According to a photodiode's simulation (drift-diffusion, with HSE06's gap and AMSET on r²SCAN's bands), Ga2Si2O7 [C2/c] (wavelength: 193, thickness: 2000, diameter: 80, bias: 5, gap: HSE06, bands: semilocal) has a bandwidth (BW) as a photodiode of 0.32 GHz, a quantum efficiency η at λ = 193 nm of 54 %, a η × f_3dB of 0.17 GHz and a saturation photocurrent per unit area of 90.6 A/cm².

At the a photodiode's simulation (drift-diffusion, with HSE06's gap and AMSET on r²SCAN's bands) level, Ba3Sb2S7 [C2/c] shows a bandwidth (BW) as a photodiode of 0.28 GHz, a η × f_3dB of 0.28 GHz, a saturation photocurrent per unit area of 17.9 A/cm² and a quantum efficiency η at λ = 355 nm of 100 %.

According to a photodiode's simulation (drift-diffusion, with HSE06's gap and AMSET on r²SCAN's bands), LaGaSe2 [Pm] has a bandwidth (BW) as a photodiode of 10.17 GHz, a η × f_3dB of 10.17 GHz and a saturation photocurrent per unit area of 1089.9 A/cm².

At the a photodiode's simulation (drift-diffusion, with HSE06's gap and carriers and r²SCAN+rVV10's spectrum) level, GeSeS [I212121] (wavelength: 980, thickness: 1500, diameter: 30, bias: 3, gap: HSE06, bands: hse06) (remark: for evenly absorbed light, since the calculation absorbs none) shows a bandwidth (BW) as a photodiode of 3.75 GHz and a saturation photocurrent per unit area of 803.7 A/cm².

According to a photodiode's simulation (drift-diffusion, with HSE06's gap and AMSET on r²SCAN's bands), ordered Ba2GeTe2.5Se1.5 [P1] has a bandwidth (BW) as a photodiode of 0.83 GHz, a η × f_3dB of 0.83 GHz, a saturation photocurrent per unit area of 46.9 A/cm² and a quantum efficiency η at λ = 355 nm of 100 %.

According to a photodiode's simulation (drift-diffusion, with HSE06's gap and AMSET on r²SCAN's bands), MgCd4TeS4 [I-4] (wavelength: 670, thickness: 2500, diameter: 30, bias: 5, gap: HSE06, bands: semilocal) (remark: for evenly absorbed light, since the calculation absorbs none) has a bandwidth (BW) as a photodiode of 1.04 GHz and a saturation photocurrent per unit area of 154.0 A/cm².

At the a photodiode's simulation (drift-diffusion, with HSE06's gap and AMSET on r²SCAN's bands) level, ordered AgIn0.5Ga0.5TeSe [C2] (wavelength: 450, thickness: 2000, diameter: 20, bias: 3, gap: HSE06, bands: semilocal) shows a bandwidth (BW) as a photodiode of 22.03 GHz, a quantum efficiency η at λ = 450 nm of 100 %, a η × f_3dB of 22.03 GHz and a saturation photocurrent per unit area of 1183.7 A/cm².

At the a photodiode's simulation (drift-diffusion, with HSE06's gap and AMSET on r²SCAN's bands) level, wurtsalt ZnZrN2 [P3m1] (remark: for evenly absorbed light, since the calculation absorbs none) shows a bandwidth (BW) as a photodiode of 12.67 GHz and a saturation photocurrent per unit area of 10646.7 A/cm².

At the a photodiode's simulation (drift-diffusion, with HSE06's gap and carriers and r²SCAN+rVV10's spectrum) level, Ba6BiP3 [Pmn21] (wavelength: 355, thickness: 2000, diameter: 50, bias: 3, gap: HSE06, bands: hse06) shows a bandwidth (BW) as a photodiode of 2.27 GHz, a quantum efficiency η at λ = 355 nm of 100 %, a η × f_3dB of 2.27 GHz and a saturation photocurrent per unit area of 157.6 A/cm².

According to a photodiode's simulation (drift-diffusion, with HSE06's gap and AMSET on r²SCAN's bands), Ge3WO6 [C2/c] (remark: for evenly absorbed light, since the calculation absorbs none) has a bandwidth (BW) as a photodiode of 4.43 GHz and a saturation photocurrent per unit area of 2674.6 A/cm².

According to a photodiode's simulation (drift-diffusion, with HSE06's gap and AMSET on r²SCAN's bands), Ba2HfO4 [I4/mmm] has a bandwidth (BW) as a photodiode of 2.79 GHz, a η × f_3dB of 2.79 GHz, a saturation photocurrent per unit area of 503.0 A/cm² and a quantum efficiency η at λ = 193 nm of 100 %.

According to a photodiode's simulation (drift-diffusion, with HSE06's gap and AMSET on r²SCAN's bands), AgAlTe2 [I-42d] (remark: for evenly absorbed light, since the calculation absorbs none) has a bandwidth (BW) as a photodiode of 6.70 GHz and a saturation photocurrent per unit area of 961.6 A/cm².

According to a photodiode's simulation (drift-diffusion from r²SCAN+rVV10 and HSE06, with an input set by hand), InGeTe3 [R-3] (wavelength: 980, thickness: 1500, diameter: 20, bias: 2, gap: HSE06, bands: hse06, hole mobility: 45) (remark: with an input set by hand) has a bandwidth (BW) as a photodiode of 5.74 GHz, a quantum efficiency η at λ = 980 nm of 84 %, a η × f_3dB of 4.83 GHz and a saturation photocurrent per unit area of 1310.4 A/cm².

According to a photodiode's simulation (drift-diffusion, with HSE06's gap and carriers and r²SCAN's spectrum), CdIn2GeN4 [I-42m] has a bandwidth (BW) as a photodiode of 66.25 GHz, a η × f_3dB of 60.73 GHz and a saturation photocurrent per unit area of 17796.0 A/cm².

According to a photodiode's simulation (drift-diffusion, with HSE06's gap and AMSET on r²SCAN's bands), stannic sulfide (SnS2) [Fdd2] has a bandwidth (BW) as a photodiode of 2.43 GHz, a η × f_3dB of 2.43 GHz, a saturation photocurrent per unit area of 105.0 A/cm² and a quantum efficiency η at λ = 248 nm of 100 %.

According to a photodiode's simulation (drift-diffusion, with HSE06's gap and AMSET on r²SCAN's bands), AuAsS [Pca21] has a bandwidth (BW) as a photodiode of 21.90 GHz, a η × f_3dB of 21.90 GHz and a saturation photocurrent per unit area of 1754.9 A/cm².